Simulation summary

Compound & System & Method & Remark & Migration volume (positive if pressure raises the barrier) [Å^3] & Biaxial strain sensitivity of the activation energy for migration, (001) plane, tension positive [meV/%] & Lower limit over orientations of the slope of hopping barrier versus tensile strain, uniaxial loading along [100] [meV/%] & Maximum strain derivative of the migration barrier over orientations, uniaxial stress along [100] (tensile strain positive) [meV/%] \\
\hline
rhombohedral perovskite LaAlO₃ & diffusion of interstitial He, path: the lowest for long-range travel, charge 0 & DFT (r2SCAN) & rough, as the host's stress is far from linear; depends on the cell's size; not checked against measurements & 2.1 & -145 & -184 & 43 \\